pristine Ta(110), surface Ta atom (bonded to 10 Ta, and to Ti of the adsorbate; level with the adsorbate-free surface's top heavy atom) beside the adsorbed product of the step Ti(NMe2)4 → Ti(NMe2)3* + NMe2*, surface coverage 0.81 nm⁻² by RPBE ΔSCF on r2SCAN+rVV10 geometries (remark: its lab check passed, but had no case like this; the product may have lower forms) -> Ta 4f7/2 BE (vs. E$_F$, one-point calibration to experiment) 21.74 eV, ΔE$_B$(Ta 4f7/2) relative to the substrate line 0.18 eV